Formula & Case & Theory & Remark & C 1s BE (vs. E$_{vac}$ of the adsorbate-free surface, one-point calibration to experiment) [eV] \\
\hline
amorphous SiO2 with 4.1 OH per nm² & C atom (bonded to 2 N, and to Si of the surface) of intact adsorbed 1,3-dimethylimidazol-2-ylidene, coverage 0.69 per nm² & r2SCAN ΔSCF on r2SCAN+rVV10 geometries & its lab check passed, but had no case like this; one small patch, and a learned potential made the glass; the surface is metastable, as it has a lower form; at best metastable, as a reacted form is lower & 292.12 \\